B3LYP-D4/C-PCM gives the first transition state of Si-O bond breaking in the wet etching of SiO<sub>2</sub> by aqueous HF<sub>2</sub>⁻ (cluster model Si(OH)F<sub>2</sub>-OSiH<sub>3</sub>) (4 further explicit waters, etchant at 1 mol/L, associative path; at this point: Si-F forms and 2 H transfers) a r(Si–O_leaving) of 1.610 Å, an absolute value of the imaginary frequency of 61 cm⁻¹, a Si···F distance for the bond being formed of 2.469 Å and an angle between the forming bond and the leaving-group bond of 78 deg. B3LYP-D4/C-PCM gives the first transition state in the aqueous cleavage of the Si-O bond of Si(OH)2-O in the ring Si(OH)2O(Si(OH)2O)3 (a cluster model of SiO2) by HF with H3O⁺ (3 further explicit waters, etchant at 1 mol/L, its parts already together, associative path; at this point: Si-F forms and H transfer) a r(Si–O_leaving) of 1.634 Å, an absolute value of the imaginary frequency of 187 cm⁻¹, a Si···F distance for the bond being formed of 2.143 Å and an angle between the forming bond and the leaving-group bond of 85 deg. B3LYP-D4/C-PCM predicts that the first intermediate in the aqueous cleavage of the Si-O bond of Si-OH at a corner of the cage Si4O6, whose other corners bear H (a cluster model of SiO2) by HF (3 further explicit waters, etchant at 1 mol/L, associative path; at this point: adduct) has a r(Si–O_leaving) of 1.687 Å, an interatomic distance between Si and F in the new bond of 1.714 Å and an entering group–reaction centre–leaving group bond angle of 86 deg. B3LYP-D4/C-PCM gives SiF<sub>3</sub>–OSi(NH<sub>2</sub>)<sub>3</sub> in aqueous solution (initial state, bond at the dash not yet attacked) a r(Si–O_leaving) of 1.574 Å. B3LYP-D4/C-PCM gives the second transition state in the aqueous cleavage of the Si-O bond of Si(OH)3-OTi(OH)3 (a cluster model of a silicate of Ti) by water (helped by H3PO4) (3 further explicit waters, etchant at 1 mol/L, associative path; at this point: H transfer) a r(Si–O_leaving) of 1.778 Å and an absolute value of the imaginary frequency of 676 cm⁻¹. B3LYP-D4/C-PCM gives the first intermediate in the aqueous cleavage of the Si-O bond of Si(OH)F2-OH by HF with H3O⁺ (3 further explicit waters, etchant at 1 mol/L, its parts already together, associative path; at this point: adduct) a r(Si–O_leaving) of 1.688 Å. B3LYP-D4/C-PCM gives the TS2 structure for aqueous-phase Si–O scission of Si(OH)F<sub>2</sub>-OSi(OH)<sub>3</sub> (a molecular model of SiO<sub>2</sub>) by the OH⁻ anion (3 further explicit waters, etchant at 1 mol/L, associative path; at this point: Si-O breaks) a r(Si–O_leaving) of 2.601 Å and an absolute value of the imaginary frequency of 71 cm⁻¹. B3LYP-D4/C-PCM gives the third transition state in the aqueous cleavage of the Si-O bond of Si(NHSiH3)2(OH)-OSiH3 (a cluster model of silicon oxynitride) by HF (3 further explicit waters, etchant at 1 mol/L, associative path; at this point: Si-O breaks) a r(Si–O_leaving) of 2.368 Å and an absolute value of the imaginary frequency of 141 cm⁻¹. ωB97X-D3(BJ) gives the product complex of the gas-phase reaction Si(CH3)2(N(CH3)2)2 + HOSiH2OSiH2OH → Si(CH3)2(N(CH3)2)(OSiH2OSiH2OH) + HN(CH3)2 (singlet; path: proton relay through the neighboring OH; second reactant: a molecular model of a pair of neighbouring silanols; surface modeled: silica) a Si-O bond distance (bond that forms during the reaction) of 1.66 Å, a MBO of the Si–O bond that forms in the reaction of 1.05, a H-N bond distance (bond that forms during the reaction) of 1.01 Å, a MBO of the H–N bond that forms in the reaction of 0.97, a H-O bond distance (bond that forms during the reaction) of 1.00 Å and a MBO of the H–O bond that forms in the reaction of 0.85. ωB97X-D3(BJ) gives gaseous Si(OEt)⁺ (singlet, cation of: ethoxosilicon) a d(Si–O) of 1.531 Å. B3LYP-D4/C-PCM predicts that the intermediate in the aqueous cleavage of the Si-O bond of Si(OH)F2-OSiH3 (a cluster model of SiO2) by HF with HCl (3 further explicit waters, etchant at 1 mol/L, its parts already together, associative path; at this point: adduct) has a r(Si–O_leaving) of 1.681 Å. B3LYP-D4/C-PCM gives the first transition state in the aqueous cleavage of the Si-O bond of Si(CH3)(OH)2-OSi(OH)3 (a cluster model of a low-k organosilicate) by F⁻ (3 further explicit waters, etchant at 1 mol/L, associative path; at this point: Si-F forms) a r(Si–O_leaving) of 1.654 Å, an absolute value of the imaginary frequency of 116 cm⁻¹, a Si···F distance for the bond being formed of 2.093 Å and an angle between the forming bond and the leaving-group bond of 84 deg. B3LYP-D4/C-PCM gives the SiO<sub>2</sub> model cluster Si(OSiH<sub>3</sub>)<sub>2</sub>F-OSiH<sub>3</sub> at the third transition state of its silicon–oxygen bond cleavage by NH<sub>3</sub> in aqueous medium (3 further explicit waters, etchant at 1 mol/L, associative path; at this point: 3 H transfers) a r(Si–O_leaving) of 1.747 Å and an absolute value of the imaginary frequency of 530 cm⁻¹. B3LYP-D4/C-PCM gives the first transition state in the aqueous cleavage of the Si-O bond of Si(NHSiH3)2(OH)-OSiH3 (a cluster model of silicon oxynitride) by acid hydrolysis with H3O⁺ (3 further explicit waters, etchant at 1 mol/L, associative path; at this point: Si-O forms) a r(Si–O_leaving) of 1.656 Å, an absolute value of the imaginary frequency of 90 cm⁻¹, a Si···O distance for the bond being formed of 2.314 Å and an angle between the forming bond and the leaving-group bond of 176 deg. ωB97X-D3(BJ) predicts that gaseous SiOBr2 (name: dibromooxosilicon) has a d(Si–O) of 1.507 Å, a Si–Br distance (center to ligand) of 2.161 Å, an angle Br-Si-Br of 109 deg and a Br–Si–O angle of 125 deg. B3LYP-D4/C-PCM gives the intermediate in the aqueous cleavage of the Si-O bond of Si(OSi(OH)3)2F-OSi(OH)3 (a cluster model of SiO2) by HF with H3O⁺ (3 further explicit waters, etchant at 1 mol/L, its parts already together, associative path; at this point: adduct) a r(Si–O_leaving) of 1.665 Å. B3LYP-D4/C-PCM gives the second intermediate in the aqueous cleavage of the Si-O bond of Si(OH)2-O in the ring Si(OH)2O(Si(OH)2O)3 (a cluster model of SiO2) by HF2⁻ (3 further explicit waters, etchant at 1 mol/L, associative path; at this point: adduct) a r(Si–O_leaving) of 1.782 Å, an interatomic distance between Si and F in the new bond of 1.773 Å and an entering group–reaction centre–leaving group bond angle of 177 deg. B3LYP-D4/C-PCM gives the first intermediate in the aqueous cleavage of the Si-O bond of Si(CH3)2(OH)-OSiH3 (a cluster model of a low-k organosilicate) by HF (3 further explicit waters, etchant at 1 mol/L, associative path; at this point: adduct) a r(Si–O_leaving) of 1.792 Å, an interatomic distance between Si and F in the new bond of 1.769 Å and an entering group–reaction centre–leaving group bond angle of 166 deg. B3LYP-D4/C-PCM gives the third transition state in the aqueous cleavage of the Si-O bond of Si(C2H5)(OH)2-OSiH3 (a cluster model of a low-k film or a silane's monolayer) by HF (3 further explicit waters, etchant at 1 mol/L, associative path; at this point: Si-O breaks) a r(Si–O_leaving) of 2.333 Å and an absolute value of the imaginary frequency of 117 cm⁻¹. B3LYP-D4/C-PCM predicts that the second intermediate in the aqueous cleavage of the Si-O bond of Si(OH)2F-OSiH3 (a cluster model of SiO2) by HF with H3O⁺ (3 further explicit waters, etchant at 1 mol/L, its parts already together, associative path; at this point: adduct) has a r(Si–O_leaving) of 1.863 Å. B3LYP-D4/C-PCM gives the first transition state in the aqueous cleavage of the Si-O bond of Si(NHSiH3)(OSiH3)(OH)-OSiH3 (a cluster model of silicon oxynitride) by acid hydrolysis with H3O⁺ (3 further explicit waters, etchant at 1 mol/L, associative path; at this point: Si-O forms) a r(Si–O_leaving) of 1.614 Å, an absolute value of the imaginary frequency of 101 cm⁻¹, a Si···O distance for the bond being formed of 2.319 Å and an angle between the forming bond and the leaving-group bond of 83 deg. B3LYP-D4/C-PCM predicts that the first intermediate in the aqueous cleavage of the Si-O bond of Si(NH2)2(OH)-OSiH3 (a cluster model of silicon oxynitride) by acid hydrolysis with H3O⁺ (3 further explicit waters, etchant at 1 mol/L, associative path; at this point: adduct) has a r(Si–O_leaving) of 1.647 Å. B3LYP-D4/C-PCM predicts that the second transition state in the aqueous cleavage of the Si-O bond of Si(CH3)3-OSiH3 (a cluster model of a low-k organosilicate) by water (helped by ethylenediamine) (3 further explicit waters, etchant at 1 mol/L, associative path; at this point: Si-O breaks) has a r(Si–O_leaving) of 2.224 Å and an absolute value of the imaginary frequency of 94 cm⁻¹. ωB97X-D3(BJ) gives the gas-phase transition state leading from Si(OCH<sub>3</sub>)<sub>3</sub>(CH<sub>2</sub>CH<sub>2</sub>CH<sub>3</sub>) and cyclic OSiH<sub>2</sub>OSiH<sub>2</sub> to Si(OCH<sub>3</sub>)<sub>2</sub>(CH<sub>2</sub>CH<sub>2</sub>CH<sub>3</sub>)(OSiH<sub>2</sub>OSiH<sub>2</sub>OCH<sub>3</sub>) (singlet path; second reactant: a molecular model of a siloxane ring of two Si; surface modeled: silica) a Si-O distance (longer forming bond) of 1.92 Å and a Si-O Mayer bond order (longer forming bond) of 0.61. B3LYP-D4/C-PCM gives the first transition state of Si-O bond breaking in the wet etching of SiO<sub>2</sub> by aqueous OH⁻ (cluster model Si(OSiH<sub>3</sub>)(OH)F-OSiH<sub>3</sub>) (3 further explicit waters, etchant at 1 mol/L, associative path; at this point: Si-O forms) a r(Si–O_leaving) of 1.622 Å, an absolute value of the imaginary frequency of 60 cm⁻¹, a Si···O distance for the bond being formed of 2.731 Å and an angle between the forming bond and the leaving-group bond of 79 deg. B3LYP-D4/C-PCM gives the second intermediate in the aqueous cleavage of the Si-O bond of SiF3-OB(OH)2 (a cluster model of borosilicate glass) by H3PO4 (3 further explicit waters, etchant at 1 mol/L, associative path; at this point: adduct) a r(Si–O_leaving) of 1.747 Å. B3LYP-D4/C-PCM gives the second transition state in the aqueous cleavage of the Si-O bond of SiF3-OB(OH)3⁻ (a cluster model of borosilicate glass) by F⁻ (3 further explicit waters, etchant at 1 mol/L, associative path; at this point: Si-O forms) (remark: continuum solvation is poor at so high a charge) a r(Si–O_leaving) of 1.666 Å, an absolute value of the imaginary frequency of 101 cm⁻¹, a Si···O distance for the bond being formed of 2.702 Å and an angle between the forming bond and the leaving-group bond of 80 deg. B3LYP-D4/C-PCM predicts that the first intermediate in the aqueous cleavage of the Si-O bond of Si(OH)F2-OSiH3 (a cluster model of SiO2) by HF with H3PO4 (3 further explicit waters, etchant at 1 mol/L, its parts already together, associative path; at this point: adduct) has a r(Si–O_leaving) of 1.680 Å. B3LYP-D4/C-PCM gives the first Si-O hydrolysis transition state (SiO<sub>2</sub> cluster model Si(OSiH<sub>3</sub>)<sub>2</sub>Cl-OSiH<sub>3</sub>, aqueous) (3 further explicit waters, in pure water, associative path; at this point: Si-O forms) a r(Si–O_leaving) of 1.629 Å, an absolute value of the imaginary frequency of 134 cm⁻¹, a Si···O distance for the bond being formed of 2.331 Å and an angle between the forming bond and the leaving-group bond of 81 deg. B3LYP-D4/C-PCM predicts that the second transition state in the aqueous cleavage of the Si-O bond of Si(OH)3-OSn(OH)3 (a cluster model of a silicate of Sn) by water (3 further explicit waters, in pure water, associative path; at this point: Si-O breaks) has a r(Si–O_leaving) of 2.262 Å and an absolute value of the imaginary frequency of 149 cm⁻¹. B3LYP-D4/C-PCM gives the second intermediate in the aqueous cleavage of the Si-O bond of Si(OH)3-OB(OH)2 (a cluster model of borosilicate glass) by water (helped by H3PO4) (3 further explicit waters, etchant at 1 mol/L, associative path; at this point: adduct) a r(Si–O_leaving) of 1.809 Å. B3LYP-D4/C-PCM predicts that aqueous Si(CH2NH2)(OH)2-OSiH3 (before any attack on the bond shown by the dash, its lowest tautomer has a proton moved) has a r(Si–O_leaving) of 1.664 Å.